Computed values

Task: estimate the transition-state theory on HSE06-D3(BJ)//r²SCAN+rVV10 result for the reaction [C5H7O2]* + Hf(NMe2)4 → NMe2* + [C5H7O2]Hf(NMe2)3* (Hf(NMe2)4 = tetrakis(dimethylamido)hafnium) at a full inhibitor layer of acetylacetone (enol) (bound by Hacac + OH* → C5H7O2* + H2O; 3.3 per nm²) on a-HfO₂ (6.7 OH/nm²) (1.19 nm² slab cell, gas phase at 10 Pa) (remark: not checked against measurements; a product has no bond to the surface, and might desorb; from a constrained structure, not a true saddle; one patch of a glass that a learned potential made; with estimated vibrations).
Answer: log10 of the net rate per site in s⁻¹, ignoring competing reactions (150 °C) -24.5, log10 of the net rate per site in s⁻¹, ignoring competing reactions (250 °C) -21.1 and log10 of the net rate per site in s⁻¹, ignoring competing reactions (350 °C) -18.7

Q: What does transition-state theory on optB88-vdW//r²SCAN+rVV10 give for the reaction [C2H3O2]* + Zr(NMe2)4 → NMe2* + [C2H3O2]Zr(NMe2)3 (Zr(NMe2)4 = tetrakis(dimethylamido)zirconium) at a full inhibitor layer of acetic acid (bound by AcOH + OH* → C2H3O2* + H2O; 3.4 per nm²) on a-SiO₂ (4.1 OH/nm²) (1.45 nm² slab cell, gas phase at 10 Pa) (remark: not checked against measurements; from a constrained structure, not a true saddle; one patch of a glass that a learned potential made; the slab has a lower form; with estimated vibrations)?
A: The log10 of the net rate per site in s⁻¹, ignoring competing reactions (150 °C) is 4.2, the log10 of the net rate per site in s⁻¹, ignoring competing reactions (250 °C) is 3.3 and the log10 of the net rate per site in s⁻¹, ignoring competing reactions (350 °C) is 2.0.

Task: estimate the transition-state theory on r²SCAN+rVV10 result for the reaction O-H* + Ru(EtCp)2 → O-Ru(EtCp)* + EtCpH (Ru(EtCp)2 = bis(ethylcyclopentadienyl)ruthenium) at a full inhibitor layer of bis(dimethylamino)dimethylsilane (bound by SiMe2(NMe2)2 + H* → SiC4H12N* + C2H7N; 2.0 per nm²), less one molecule per cell, on β-Si₃N₄(0001) with mixed OH/NH termination (6.0 and 6.0 groups per nm², respectively) (1.50 nm² slab cell, gas phase at 10 Pa) (remark: not checked against measurements; from a constrained structure, not a true saddle; the slab has a lower form; with estimated vibrations).
Answer: log10 of the net rate per site in s⁻¹, ignoring competing reactions (150 °C) -17.2, log10 of the net rate per site in s⁻¹, ignoring competing reactions (250 °C) -12.9 and log10 of the net rate per site in s⁻¹, ignoring competing reactions (350 °C) -10.0

Q: What does transition-state theory on r²SCAN+rVV10 give for the reaction Hf(NMe2)4 → C8H23HfN4* + H* (by C-H scission; Hf(NMe2)4 = tetrakis(dimethylamido)hafnium) at a full inhibitor layer of N,N-dimethylaniline (bound by PhNMe2 → C8H10N* + ½ H2; 2.0 per nm²), less one molecule per cell, on bare W(110) (1.48 nm² cell, gas at 10 Pa) (remark: not checked against measurements; assumes that the H is carried off; with estimated vibrations)?
A: The log10 of the net rate per site in s⁻¹, ignoring competing reactions (150 °C) is 4.0, the log10 of the net rate per site in s⁻¹, ignoring competing reactions (250 °C) is 2.5 and the log10 of the net rate per site in s⁻¹, ignoring competing reactions (350 °C) is 1.0.

Q: What does transition-state theory on optB88-vdW//r²SCAN+rVV10 give for the reaction [C4H9O3P]H* + MoO2Cl2 → [C4H9O3P]MoO2Cl* + HCl at a full inhibitor layer of butylphosphonic acid (bound by BuPO3H2 + H* → PC4H10O3* + H2; 5.1 per nm²) on H-terminated Si(100)-(2×1), one H per surface dimer atom (1.18 nm² slab cell, gas phase at 10 Pa) (remark: not checked against measurements; a chelated product may be lower; from a constrained structure, not a true saddle; the products lie above the transition state; with estimated vibrations)?
A: The log10 of the net rate per site in s⁻¹, ignoring competing reactions (250 °C) is -12.1, the log10 of the net rate per site in s⁻¹, ignoring competing reactions (400 °C) is -9.1 and the log10 of the net rate per site in s⁻¹, ignoring competing reactions (550 °C) is -7.1.

Q: What does transition-state theory on rev-vdW-DF2//r²SCAN+rVV10 give for the reaction O-H* + Hf(NO3)4 → O-Hf(NO3)3* + HNO3 on a-TiO₂ (4.1 OH/nm²) (1.46 nm² slab cell, gas phase at 10 Pa) (remark: this method missed its lab check on sticking probabilities; one patch of a glass that a learned potential made)?
A: The log10 of the net rate per site in s⁻¹, ignoring competing reactions (150 °C) is 3.4, the log10 of the net rate per site in s⁻¹, ignoring competing reactions (250 °C) is 3.1, the log10 of the net rate per site in s⁻¹, ignoring competing reactions (350 °C) is 2.4 and the log10 of the net rate per site in s⁻¹, ignoring competing reactions (450 °C) is 1.7.

Q: What does transition-state theory on optB88-vdW//r²SCAN+rVV10 give for the reaction MoOCl4 → MoOCl3* + Cl* at a full inhibitor layer of pyridine (bound by pyridine → C5H4N* + ½ H2; 4.6 per nm²), less one molecule per cell, on bare Mo(110) slab (1.54 nm² slab cell, gas phase at 10 Pa) (remark: not checked against measurements; from a constrained structure, not a true saddle; the inhibitors move aside, over an unknown barrier; with estimated vibrations)?
A: The log10 of the net rate per site in s⁻¹, ignoring competing reactions (250 °C) is 4.2, the log10 of the net rate per site in s⁻¹, ignoring competing reactions (400 °C) is 4.1 and the log10 of the net rate per site in s⁻¹, ignoring competing reactions (550 °C) is 4.1.

Q: What does transition-state theory on optB88-vdW//r²SCAN+rVV10 give for the reaction [C5HF6O2]* + Mo(CO)6 → [C5HF6O2]Mo(CO)5* + CO at a full inhibitor layer of hexafluoroacetylacetone (enol) (bound by Hhfac + OH* → C5HO2F6* + H2O; 2.7 per nm²) on a-Al₂O₃ (7.2 OH/nm²) (1.11 nm² slab cell, gas phase at 10 Pa) (remark: not checked against measurements; from a constrained structure, not a true saddle; one patch of a glass that a learned potential made; the slab has a lower form; with estimated vibrations)?
A: The log10 of the net rate per site in s⁻¹, ignoring competing reactions (150 °C) is -16.5, the log10 of the net rate per site in s⁻¹, ignoring competing reactions (250 °C) is -13.4 and the log10 of the net rate per site in s⁻¹, ignoring competing reactions (350 °C) is -11.3.

Q: What does transition-state theory on rev-vdW-DF2//r²SCAN+rVV10 give for the reaction O-[C4H12NSi]* + MoO2Cl2 → O-MoOCl2(O[C4H12NSi])* at a full inhibitor layer of bis(dimethylamino)dimethylsilane (bound by SiMe2(NMe2)2 + H* → SiC4H12N* + C2H7N; 3.1 per nm²) on a-Ta₂O₅ (4.7 OH/nm²) (1.27 nm² slab cell, gas phase at 10 Pa) (remark: not checked against measurements; one patch of a glass that a learned potential made; the product can fall back, so it assumes a further step that takes 1 s; the slab has a lower form; with estimated vibrations)?
A: The log10 of the net rate per site in s⁻¹, ignoring competing reactions (250 °C) is -16.2, the log10 of the net rate per site in s⁻¹, ignoring competing reactions (400 °C) is -15.0 and the log10 of the net rate per site in s⁻¹, ignoring competing reactions (550 °C) is -14.8.

Q: What does transition-state theory on r²SCAN+rVV10 give for the reaction aniline → C6H7N* (in which its C bonds to the surface's O) on Ru(0001) surface covered by a quarter monolayer of oxygen on hcp sites in a (2×2) pattern (1.01 nm² slab cell, gas phase at 10 Pa) (remark: this method missed its lab check on sticking probabilities; the product can fall back, so it assumes a further step that takes 1 s; with estimated vibrations)?
A: The log10 of the net rate per site in s⁻¹, ignoring competing reactions (150 °C) is -1.0, the log10 of the net rate per site in s⁻¹, ignoring competing reactions (250 °C) is 0.6, the log10 of the net rate per site in s⁻¹, ignoring competing reactions (350 °C) is 0.1 and the log10 of the net rate per site in s⁻¹, ignoring competing reactions (450 °C) is -1.7.

Q: What does transition-state theory on r²SCAN+rVV10 give for the reaction Ru(chd)(CO)3 → C9H7O3Ru* + H* (by C-H scission, on the surface's metal atoms; Ru(chd)(CO)3 = tricarbonyl(1,3-cyclohexadiene)ruthenium) at a full inhibitor layer of butylphosphonic acid (bound by BuPO3H2 → PC4H10O3* + ½ H2; 5.6 per nm²) on bare TiN(100) slab (1.78 nm² slab cell, gas phase at 10 Pa) (remark: not checked against measurements; a surface atom is drawn up, over an unknown barrier; from a constrained structure, not a true saddle; its electronic state is in doubt; the final products' energy is unknown; with estimated vibrations)?
A: The log10 of the net rate per site in s⁻¹, ignoring competing reactions (150 °C) is -112.1, the log10 of the net rate per site in s⁻¹, ignoring competing reactions (250 °C) is -91.0 and the log10 of the net rate per site in s⁻¹, ignoring competing reactions (350 °C) is -76.7.

Task: estimate the transition-state theory on optB88-vdW//r²SCAN+rVV10 result for the reaction H2 → H* + H* on bare Pt(111) slab (1.07 nm² slab cell, gas phase at 10 Pa) (remark: r2SCAN+rVV10 missed its lab check on barriers; assumes that the H is carried off; its electronic state is in doubt; no saddle was found).
Answer: log10 of the net rate per site in s⁻¹, ignoring competing reactions (150 °C) 5.3, log10 of the net rate per site in s⁻¹, ignoring competing reactions (250 °C) 5.2, log10 of the net rate per site in s⁻¹, ignoring competing reactions (350 °C) 5.2 and log10 of the net rate per site in s⁻¹, ignoring competing reactions (450 °C) 5.1

Q: What does transition-state theory on r²SCAN+rVV10 give for the reaction O-H* + MoOF4 → O-MoOF3* + HF on hydroxylated m-ZrO₂(1̄11), bridging OH coverage 4.5 nm⁻² (1.33 nm² slab cell, gas phase at 10 Pa) (remark: this method missed its lab check on sticking probabilities; a lower path may exist; includes a rearrangement of the surface; other bonds change too)?
A: The log10 of the net rate per site in s⁻¹, ignoring competing reactions (150 °C) is 3.7, the log10 of the net rate per site in s⁻¹, ignoring competing reactions (250 °C) is 4.2, the log10 of the net rate per site in s⁻¹, ignoring competing reactions (350 °C) is 4.2 and the log10 of the net rate per site in s⁻¹, ignoring competing reactions (450 °C) is 4.2.

Q: What does transition-state theory on optB88-vdW//r²SCAN+rVV10 give for the reaction O-H* + MoF6 → O-MoF5* + HF on amorphous Si₂N₂O (1.7 NH₂/nm², 3.4 OH/nm², 3.4 NH/nm²) (1.18 nm² slab cell, gas phase at 10 Pa) (remark: r2SCAN+rVV10 missed its lab check on sticking probabilities; includes a surface proton's move; its edge-sharing tetrahedra may be unusually reactive; one patch of a glass that a learned potential made; the slab has a lower form)?
A: The log10 of the net rate per site in s⁻¹, ignoring competing reactions (150 °C) is 3.4, the log10 of the net rate per site in s⁻¹, ignoring competing reactions (250 °C) is 2.5, the log10 of the net rate per site in s⁻¹, ignoring competing reactions (350 °C) is 1.9 and the log10 of the net rate per site in s⁻¹, ignoring competing reactions (450 °C) is 1.4.